- (001)-oriented thallium astatide surface [#225], 3.5 Å thin film: GGA-PBEsol IP 4.9 eV